DFT results

When a defect pair of an Al dopant on a Zr site and an Y dopant on a Zr site in monoclinic ZrO₂ (charge -1, spin 1/2, about C1 symmetry, nucleus: Zr with 7 O at 2.03 to 2.33 Å, 3.72 Å from the atom with the most spin) is calculated with hybrid DFT (HSE06) (remark: this charge is never the stable one; the isotropic part is numerically unsure by about 3 MHz; the isotropic part lacks core polarization), the isotropic component of the ⁹¹Zr hyperfine tensor is 1.34 MHz.

When Y on Hf's site next to Y on Zr's site in HfZrO4 [Pc] (polar orthorhombic phase, Hf and Zr in alternate (001) planes, charge -1, spin 1/2, about C1 symmetry, nucleus: Zr with 7 O at 1.98 to 2.26 Å, 3.09 Å from the atom with the most spin) is calculated with PBEsol on HSE06 geometries (remark: this charge is never the stable one; the isotropic part is numerically unsure by about 3 MHz; the isotropic part lacks core polarization), the isotropic component of the ⁹¹Zr hyperfine tensor is 2.23 MHz.